[AM05] MgSc4Zr [P4/mmm, No. 123], Lu_Sc defect (next to 8 Sc and 4 Zr), 1 in 16 (remark: doubtful: it includes the strain energy of another functional's geometry): substitution energy = 0.10 eV
[GGA-PBEsol] InGa2AlP4 [Pm, No. 6], Pb_In defect, 1 in 4: calculated largest energy gap near the Fermi level = 0.672 eV, calculated E_LUMO − E_HOMO = 0.000 eV
[GGA-PBEsol] (010)-oriented orthorhombic AgInSe2 surface, 8.5 Å film: surface energy γ = 0.30 J/m2
[HSE03+SOC] ZrSe2I2 [C2/m, No. 12], two-dimensional crystal, 2 layers: calculated E_g^dir = 1.764 eV
[DFT-LDA] Hf5In [P-62m], (10-10) surface, 18.8 Å film (remark: doubtful: it includes the strain energy of another functional's geometry): surface energy γ = 2.47 J/m2
[GGA-PBEsol] Ti8Cd3Cu [C2/m, No. 12]: formation energy per atom = -0.07 eV per atom
[HSE06 hybrid DFT] MgCuSb [Cmc21, No. 36], neutral Li_i defect, 24-atom cell: near-Fermi-level density of states (DOS, window half-width ≈ 0.4 eV) = 0.147 states/eV per atom
[HSE06 hybrid DFT] (110)-oriented Mg3TaPd4 surface [P4/mmm, No. 123], 6.2 Å film: near-Fermi-level density of states (DOS, window half-width ≈ 0.2 eV) = 0.359 states/eV per atom
[GGA-PBEsol] Ba2ZnO3 [C2/c, No. 15], H_O defect (site 1 of 4), 1 in 12: substitution energy = 4.67 eV
[r2SCAN meta-GGA] Pd9Au2Ag [P4/mmm, No. 123], neutral N_i defect, 24-atom cell: near-Fermi-level density of states (DOS, window half-width ≈ 0.4 eV) = 0.982 states/eV per atom
[PET-OMat-S+D3(BJ) (machine-learned potential)] Hf2ZrSnSe8 [P3m1, No. 156], In_Sn defect, 1 in 4: substitution energy = 0.40 eV
[PET-OMat-S (machine-learned potential)] TiAuAl [P-6m2]: lowest zone-center optical phonon frequency (negative if imaginary) = 95.17 1/cm
[PBEsol+DMFT] (11-20)-oriented Fe2CoNi surface [R3m, No. 160], 3.7 Å film: largest screened d-shell local moment in the paramagnetic phase = 2.699 μ_B, largest instantaneous d-shell magnetic moment = 2.869 μ_B
[r2SCAN+D3(BJ)] HfSnS3Se [P-1, No. 2], As_S defect (site 1 of 3), 1 in 12: net μ_spin per cell = 0.979 μ_B, largest local magnetic moment (spin contribution) = 0.349 μ_B
[MACE-MPA-0 (machine-learned potential)] Mg4BiSbP2O12 [Amm2, No. 38]: VRH shear modulus G = 38.16 GPa, E_VRH = 99.16 GPa, Γ-point frequency of the computational cell's topmost phonon branch = 1089 1/cm, formation energy referenced to the Cmcm phases of Mg2BiPO6 and Mg2SbPO6 = -2.169 meV/atom, Voigt-Reuss-Hill Poisson ratio ν_VRH = 0.299, speed of sound (longitudinal, polycrystalline) = 5.460 km s⁻¹
[HSE12] Al2SSe2 [I41md, No. 109], P_S defect, 1 in 6: calculated largest energy gap near the Fermi level = 2.017 eV, calculated E_LUMO − E_HOMO = 2.017 eV, net μ_spin per cell = 1 μ_B, largest local magnetic moment (spin contribution) = 0.465 μ_B